Calculated properties

Crystal	Case	Functional	Remark	Ground-state QTAIM charge of Hf [e]	Bader charge on Hf in the core-hole state, including the charge of the hole [e]	max–min spread in initial-state Hf 4f7/2 chemical shifts among like atoms [eV]
hydroxylated monoclinic HfO2(-111) surface (2.3 terminal OH/nm², 2.3 bridging OH/nm²)	surface Hf atom (bonded to 6 O, and to F of the adsorbate; 1.6 Å below the adsorbate-free surface's top heavy atom; one of 2 alike) beside intact adsorbed TaF5, adsorbed at an areal density of 0.76/nm²	r2SCAN on r2SCAN+rVV10 geometries	partly dissociated, with a bond stretched by over 18%; a bond of the surface opens	2.68	2.85	0.07